Formula & Symmetry & System & Theory & Remark & Result \\
\hline
MgO & Fm-3m & Li on Mg's site, charge +1, spin 1, about Cs symmetry, nucleus: O with 5 Mg at 2.07 to 2.15 Å and 1 Li at 2.15 Å, 2.94 Å from the atom with the most spin & DFT-HSE06 & HSE06, which gave the structure, may spread the hole too far & net p spin on the atom (in its PAW sphere) 0.178 electrons \\
amorphous SiO$_{2}$ with Si-CH$_{3}$ at a density of 4.1 nm⁻² & - & one impact of a neutral 25 eV H atom, along the surface normal, aiming point 0.1 Å from the uppermost Si atom, trajectory missing H 1.7 Å above the top by 1.28 Å and C 0.8 Å above the top by 1.40 Å, 0 K slab, depth d > 0 below the host's highest atom, d < 0 above it & r2SCAN molecular dynamics & the pseudopotentials make the closest collision's repulsion too low; one trajectory, not a mean; a learned potential made the glass & kinetic energy of the slab (at 0.1 fs) 0.00 eV; kinetic energy of the slab (at 1 fs) 0.00 eV; kinetic energy of the slab (at 2 fs) 0.00 eV; kinetic energy of the slab (at 2.9 fs) 0.00 eV; kinetic energy of the slab (at 3.8 fs) 0.00 eV; kinetic energy of the slab (at 4.7 fs) 0.02 eV \\
H2O adsorbed on Ru(10-15) precovered with 2.4 Me-amd per nm² & - & 1.69 nm² cell, Me-amd: N,N'-dimethylacetamidinate & rev-vdW-DF2 & this method missed its lab check on clean surfaces; the clean surface's cell may differ in width & change in adsorption energy from the clean surface (positive if weaker) 0.20 eV \\
adsorbate-free α-Al$_{2}$O$_{3}$(0001) & - & ordered monolayer of the phosphonic acid C6H2F5O3P (R-PO(OH)2 → RPO3H* + H*, R = pentafluorophenyl, H* on a surface anion), 2.56 molecules per square nanometre, with 1 in the computational cell & rev-vdW-DF2 & this kind of calculation missed its lab check; protons moved, so the layer isn't quite the equation's product; includes a rearrangement of the surface & monolayer thickness (from the uncoated surface's top atom to the molecules', not counting H) 8.7 Å \\
hydroxylated m-HfO$_{2}$($\bar{1}$11) surface with terminal OH, bridging OH and H$_{2}$O coverages of 2.3, 2.3 and 2.3 nm⁻² & - & O atom (bonded to C; accepting an H bond from O; one of 5 alike) of intact adsorbed Mo(CO)6, adsorption density 0.76 nm⁻² & HSE06 ΔSCF on r2SCAN+rVV10 geometries & not checked against measurements & core-level O 1s binding-energy shift (relative to O bonded to C in gaseous hexacarbonylmolybdenum) -0.45 eV \\
Al$_{2}$O$_{3}$/In$_{0.5}$Ga$_{0.5}$As(110) interface & - & added F atom (bonded to 1 Al at 1.74 Å; 2.1 Å into the amorphous Al2O3 from the interface) at an As dangling bond (backed by two Ga and one In) with added F (charge 0; 0.3 Å into the amorphous Al2O3 from the interface) in a stack & r2SCAN ΔSCF on HSE06 geometries & atoms' shifts narrowly missed their lab check; one small model of the interface; the alloy is an ordered stand-in; the passivant doesn't stay bonded at the defect; the defect has rebonded away from its first site & core-level F 1s binding energy (from the valence band maximum of In0.5Ga0.5As, calibrated to one measured line) 685.06 eV \\
initially clean anatase TiO$_{2}$(001) after substitution of 5.5 O atoms per nm², each by 2 F & - & reaction O(surface) + 2 HF(g) → 2 F(surface) + H2O(g), periodic surface cell, 1.28 nm² in area & RPBE//r2SCAN+rVV10 & not checked against measurements; the starting surface has a lower form & mean reaction energy (from zero up to this coverage) -1.50 eV; mean reaction energy (from 3.1 per nm² up to this coverage) -0.80 eV \\
wurtzite GaN & P63mc & Ge on Ga's site next to Li on Ga's site, charge 0, spin 1/2, about Cs symmetry, nucleus: Ga with 4 N at 1.93 to 1.95 Å, 1.94 Å from the atom with the most spin & DFT-HSE06 & the isotropic part lacks core polarization & principal ⁶⁹Ga hyperfine value (smallest in size) -95.3 MHz; principal ⁶⁹Ga hyperfine value (middle in size) -95.9 MHz; principal ⁶⁹Ga hyperfine value (largest in size) -97.8 MHz \\
(0001)-oriented wurtzite Al$_{0.67}$Sc$_{0.33}$N sandwiched between bottom Pt(111) and top W(110) in short circuit & - & 8 cation planes thick, ordered alloy with zigzag chains of the rarer cation, fcc Pt and bcc W strained to fit the film, abrupt single-domain model & LDA on r2SCAN+rVV10 geometries & not checked against measurements; an electrode reconstructed & difference between the polarities in the two interfaces' mean electron barrier (polarized up minus down) -0.01 eV; energy difference between the polarities (polarized up minus down) 1.85 J/m² \\
the reaction CH2NCH* → CHNCH* + H* on Pt(111) & - & - & harmonic transition-state theory on RPBE//rev-vdW-DF2 & - & log10 of the forward rate constant in s⁻¹ (200 °C) 5.9; log10 of the forward rate constant in s⁻¹ (300 °C) 7.2; log10 of the forward rate constant in s⁻¹ (400 °C) 8.1; log10 of the backward rate constant in s⁻¹ (300 °C, per site at unit coverages) 7.3 \\
Ir(acac)3* ⟶ Ir(acac)2* + acac* over Ir(111) at a precoverage of 3.7 CO nm⁻² & - & 1.61 nm² cell, acac: acetylacetonate & r2SCAN+rVV10//rev-vdW-DF2 & the same calculation in rev-vdW-DF2 missed its lab check on clean surfaces' barriers; DFT didn't follow the whole path & activation barrier from the adsorbed reactant 1.42 eV \\
Al(C$_{2}$H$_{5}$)F$_{2}$ + Zn(C$_{2}$H$_{5}$)$_{2}$ → Al(C$_{2}$H$_{5}$)$_{2}$F + Zn(C$_{2}$H$_{5}$)F (gas-phase ligand exchange) & - & - & r2SCAN-D4 on a saddle from the learned potential OrbMol-v2 & not checked against measurements; DFT didn't confirm this saddle & transition-state electronic energy relative to the separated reactants (singlet path, step 1 of 2) -20.1 kJ/mol \\